{"compound": "tellurium(IV) bromide (TeBr₄)", "space_group": "I4₁/amd", "method": "PBEsol+D3(BJ)", "calculated smallest direct gap [eV]": 2.321}
{"compound": "C₁₀H₁₄O₄Pt", "space_group": "P1̄", "method": "r2SCAN+rVV10", "calculated smallest direct gap [eV]": 2.699}
{"compound": "caesium uranyl chloride (Cs₂UO₂Cl₄)", "space_group": "C2/m", "system": "(010) biaxial strain, ε = +3%", "method": "HSE06", "calculated smallest direct gap [eV]": 4.266}
{"compound": "Mg₂Be₄Se₃Te₃", "space_group": "P3m1", "method": "GW (G0W0 from HSE06)", "calculated smallest direct gap [eV]": 2.743}
{"compound": "LaH2I", "space_group": "R-3m", "method": "LDA", "calculated smallest direct gap [eV]": 2.391}
{"compound": "SrB₂PtO₆", "space_group": "R3̄", "method": "HSE06", "calculated smallest direct gap [eV]": 4.182, "median energy of the optical transitions [eV]": 9.682}
{"compound": "Sn₇STe₆", "space_group": "C2/m", "system": "in the unit cell of Pb₇STe₆", "method": "N12-SX", "calculated smallest direct gap [eV]": 0.537}
{"compound": "Lu₈O₈H₇F", "space_group": "R3m", "system": "at a pressure of 15 GPa", "method": "HSE06", "calculated smallest direct gap [eV]": 4.374, "hole mass (harmonic mean over directions) [m_e]": 1.119}
{"compound": "BiAs3Te6", "space_group": "P21/m", "method": "HSEsol", "calculated smallest direct gap [eV]": 0.887}
{"compound": "Na₂InBiI₆", "space_group": "R3", "system": "(0001) biaxial strain, ε = +1%", "method": "PBEsol", "calculated smallest direct gap [eV]": 1.402}
{"compound": "C8H12N4", "space_group": "P-1", "method": "r2SCAN+D3(BJ)", "calculated smallest direct gap [eV]": 3.478}
{"compound": "Hf₃PtSe₈", "space_group": "P3̄m1", "system": "(0001) biaxial strain, ε = -1.5%", "method": "r2SCAN+D3(BJ)", "calculated smallest direct gap [eV]": 1.360}